First-principles data

r2SCAN + T-matrix and Boltzmann transport run on 3C-silicon carbide (space group F4̄3m), Ca substitutional on C (Ca(C)), q = +3, spin 1/2, with off-center relaxation of Ca, phonon-electron scattering omitted (remark: this method missed its lab check on dopants that give free carriers; the defect's scattering is probably a little low; leaves out scattering by the defect's spin or reorientation; may not be converged in the phonon mesh) finished: threshold defect concentration (lowering the lattice thermal conductivity at 300 K by 10%) = 2.4e+18 cm⁻³, threshold defect concentration (lowering the lattice thermal conductivity at 300 K by 50%) = 4.1e+19 cm⁻³